Calculated properties

Formula; Symmetry; Case; Functional; Result
orthorhombic HgGeN₂; Pna2₁; -; HSE06 hybrid DFT; volume per atom 13.4 Å3/atom
CaSi2O5; P-1; -; HSE06 hybrid DFT; calculated smallest direct gap 7.18 eV
rhombohedral LuGaB₂O₆; R-3; -; HSE06 hybrid DFT; calculated bandgap 6.93 eV
orthorhombic Nb₃Ho₂Si₄; Pnma; (0 1 0) face; r2SCAN meta-GGA; work function 4.53 eV